First-principles data

Q: What does r2SCAN meta-GGA give for Al₁₆Co₃La₄ (P4/mmm, no. 123)?
A: The volume is 19 Å³/atom.

Q: What does r2SCAN meta-GGA give for PtSn₃Y (Cmmm, no. 65)?
A: The volume is 25 Å³/atom.

Task: estimate the r2SCAN meta-GGA result for HfSTi₂ (Cmcm, no. 63).
Answer: volume 16 Å³/atom

Task: estimate the r2SCAN+rVV10 result for Cl₄Cs₂F₂Te (I4/mmm, no. 139).
Answer: volume 29 Å³/atom